formula & symmetry & system & theory & remark & result \\
\hline
ordered Rb0.25K0.5Na0.25Br & P2/m, #10 & +1.5% biaxial strain in the (001) plane & HSE03 & - & calculated direct band gap 5.022 eV \\
MgPd5 & Cmmm & at 4.5 GPa & r2SCAN & without LO-TO splitting & maximum zone-center phonon frequency (no LO-TO splitting) 274 cm^-1 \\
ordered BaSr0.5Ca0.5Sb & P-4m2, #115 & - & PBEsol & - & elastic constant C44 3.55 GPa; Poisson's ratio (Voigt–Reuss–Hill average) 0.362; longitudinal wave velocity of the polycrystalline aggregate 2.894 km s⁻¹; transverse acoustic velocity vT in polycrystalline form 1.347 km s⁻¹; θD from elastic constants 135.3 K \\
GaAl2BN4 & I-4, #82 & - & HSE06 & - & calculated bandgap 4.36 eV \\
MoCo2B4 & Immm & - & r2SCAN & - & formation energy -0.35 eV/atom \\
ordered In0.2Ga0.8P & Imm2, #44 & - & PBEsol & - & static εr 13.1 \\
ZrSnSe3Te & P3m1, #156 & on the lattice of ZrPtSe3Te & rVV10 & without LO-TO splitting & maximum zone-center phonon frequency (no LO-TO splitting) 233 cm^-1 \\
Sr2Bi2O2Te3 & C2/m, #12 & - & PBEsol & - & volume per atom 27.4 Å³ per atom \\
NbRuIrCo & Pmmm, #47 & -1.6% biaxial strain in the (001) plane & WC & - & DOS near EF (about ±0.2 eV) 0.867 states/eV per atom; Fermi velocity averaged over the Fermi surface 4.001 10⁵ m/s \\
Ta3Mo4 & R-3m, #166 & - & HSE06 & - & DOS near EF (about ±0.2 eV) 0.421 states/eV per atom \\
Si7C & I-42m & at 7.5 GPa & PET-OMat-S (machine-learned potential) & - & volume per atom 16.3 Å³ per atom \\
ordered Cd1.5Zn0.5Au & P4/mmm, #123 & - & r2SCAN & - & volume per atom 18.7 Å³ per atom \\
Zn2Cd4SeTe5 & P3m1, #156 & +3% biaxial strain in the (0001) plane & HSE06 & - & a 4.625 angstrom; lattice constant c 21.62 angstrom; crystallographic density Dx 5.381 g/cc; average nearest-neighbor distance ⟨dNN⟩ 2.730 angstrom; distance from cadmium to the closest atom in its first coordination shell 2.765 angstrom; maximum first-shell Cd–neighbour separation r_max 2.840 angstrom \\
AgAlTe2 & R-3m & - & PBEsol & doubtful & direction-averaged optical dielectric constant 9.828; n_avg (long-wavelength limit, mean over directions) 3.135 \\
ScIn2Ga2N5 & R3m & - & PBEsol & - & θD from elastic constants 439.1 K \\
TaMoSSe3 & P3m1 & - & HSE06+D3(BJ) & - & formation energy -0.88 eV/atom \\
Nb2Mo4IrGa & Pm, #6 & - & PET-OMAD-S (machine-learned potential) & - & incompressibility 225 GPa \\
NbCu2 & Immm, #71 & - & AM05 & - & volume per atom 13.5 Å³ per atom \\
HfZr5Al3N3 & Cm, #8 & - & PET-OMat-S (machine-learned potential) & - & volume per atom 16.4 Å³ per atom \\
RuIn2 & Fddd & at 3 GPa & LDA & - & DOS near EF (about ±0.2 eV) 0.123 states/eV per atom \\
Mg4ZnCdS6 & C2/m & at 20 GPa & PBEsol & - & calculated direct band gap 1.758 eV \\
ordered Mg0.5Cd0.5O & R-3m, #166 & - & HSE06 & - & volume per atom 11.2 Å³ per atom \\
HgZn2S3 & R3m, #160 & - & PBEsol on HSE06 bands+SOC & - & spherically averaged electron mobility μn (300 K) 384.7 cm²/(V s); μe,ab (300 K) 354.7 cm²/(V s); electron mobility parallel to c at room temperature 444.7 cm²/(V s); directionally averaged hole mobility at room temperature 15.29 cm²/(V s); hole drift mobility μp (⊥ c, T = 300 K) 20.84 cm²/(V s); mobility of holes in the c direction at room temperature 4.200 cm²/(V s) \\
ordered MgSe0.2Te0.8 & I-4m2, #119 & -3% biaxial strain in the (001) plane, other dimensions held & PET-OMAD-S (machine-learned potential) & - & energy relative to the unstrained structure 14.85 meV per atom; mean in-plane normal stress in the tension-positive convention -2.658 GPa \\